Simulation summary

| crystal | space group | theory | K0 [GPa] |
|---|---|---|---|
| Zn2Hg3STe4 | Cm, #8 | MACE-MPA-0 (machine-learned potential) | 38 |
| LaPdSi | I41md | DFT-HSE06 | 99 |
| MgCd2ZnTe4 | Pmm2 | PET-MAD-S 1.6+D3(BJ) (machine-learned potential) | 41 |
| Ti4Zn | I4/mmm, #139 | DFT-PBEsol | 116 |
| VWRhNi | Pmmm, #47 | MACE-MPA-0 (machine-learned potential) | 256 |
| VCr2W3Pt6 | C2/m | PET-OMat-S (machine-learned potential) | 216 |
| HfTiInAl | P4mm, #99 | DFT-HSE06 | 111 |
| MgSc3O | Pm-3m, #221 | DFT-HSE06 | 91 |